Simulation summary

KNa2Ga3Te6 (C2/m) by r2SCAN → E_form -0.56 eV/atom
Hg₄MgSe₃STe (C222₁) by MS1 (remark: doubtful: it includes the strain energy of another functional's geometry) → E_form -0.45 eV/atom
PtSnTiS₆ (Cm) by r2SCAN+rVV10 → E_form -0.87 eV/atom
Ga4Al2PBi5 (R3) by r2SCAN → E_form -0.04 eV/atom
YScCS (P63mc) by HSE06 → E_form -1.48 eV/atom
MoNb₂Si (P4₂/mmc) by PET-OMat-S (machine-learned potential) → E_form -0.36 eV/atom
Sn₄CuNi₂ (R3̄m) by PET-OMat-S (machine-learned potential) → E_form -0.16 eV/atom
SnAsSe₃ (R3m) by HSE06+D3(BJ) (remark: doubtful: it includes the strain energy of another functional's geometry) → E_form -0.21 eV/atom
Zn₂PdCaGe (Imm2) by PET-OMAD-S (machine-learned potential) → E_form -0.49 eV/atom
PrAlGe (I41md) by TM (remark: doubtful: it includes the strain energy of another functional's geometry) → E_form -0.79 eV/atom
Zn₈Au₃ (C2/m) by HSE06 → E_form -0.17 eV/atom
FeGe3 (P-1) by HSE06 (remark: doubtful: it includes the strain energy of another functional's geometry) → E_form 0.40 eV/atom
RuNiCaGe₂ (I4̄m2) by r2SCAN → E_form -0.57 eV/atom
Ga2PAs (P21/m) by PBEsol → E_form -0.22 eV/atom
Ag₂USr₂S₅ (C2/m) by MACE-MPA-0 (machine-learned potential) → E_form -1.31 eV/atom
AcHO₂ (P2₁/m) by r2SCAN+D3(BJ)-ATM (remark: doubtful: it includes the strain energy of another functional's geometry) → E_form -2.77 eV/atom